Calculated properties

Ir4Cu (space group I4/m), (101) surface, 9.6 Å film; r2SCAN+SOC; DOS within ~0.2 eV of EF: 0.946 states/eV per atom